First-principles data

RPBE predicts that near-interfacial V_O in a stack of nitrided SiO₂ on the polar basal planes of 4H-SiC (0.6 Å into the amorphous SiO2 from interface 2, the C face, (000-1), of 4H-SiC against nitrided SiO2, total charge 0, reaction: Si-C + H2O → Si-OH + H-C) (remark: one path at one site in one model; an end point may not be fully relaxed; may include a change elsewhere in the stack; the path dips below its start; not checked against measurements) has a forward barrier height of 0.92 eV and an EFS − EIS of -0.95 eV.
r2SCAN gives a Si dangling bond (backed by two Si and one Ge, a centre of the Pb family) near the interface of SiO₂ on pseudomorphic Si₀.₅Ge₀.₅(001) with the in-plane lattice constant of Si (0.9 Å into the Si0.5Ge0.5 from interface 1, total charge 0, reaction: Si-H → bare Si + H in a nearby bond) (remark: one path at one site in one model; more than one step, with one saddle converged; the same calculation in HSE06 missed its lab check) a forward barrier height of 2.48 eV.